| Formula | Space group | Functional | Vzz(Ba) [×10²¹ V/m²] | ηQ(Ba) | Ba quadrupolar coupling constant CQ (absolute value) [MHz] | max. NQR freq. (Ba) [MHz] | Vzz(Zn) [×10²¹ V/m²] | ηQ(Zn) |
|---|---|---|---|---|---|---|---|---|
| BaZn2(BO3)2 | P-1 | r²SCAN | -14.7 | 0.82 | 83.9 | 46.4 | 5.51 | 0.95 |